Computed values

θ-TaN(0001) terminated by a full layer of NH at the next N sites, reaction N-H* + MoF6 → N-MoF5* + HF, supercell area of 0.89 nm² / r2SCAN+rVV10 (remark: its electronic state is in doubt) / length of the new Mo-N bond in the product: 1.91 Å